We ran GGA-PBE on the (1 1 1) face of L12-ordered Fe3Pt (film 4.2 angstroms in thickness) (remark: doubtful: it includes the strain energy of another functional's geometry) and found that its surface formation energy is 2.06 J/m2.

We ran PET-OMat-S+D3(BJ) (machine-learned potential) on a neutral Rb interstitial in RbLuOS (R3m) (28-atom cell, from the pure elements) and found that its formation enthalpy is 3.93 eV.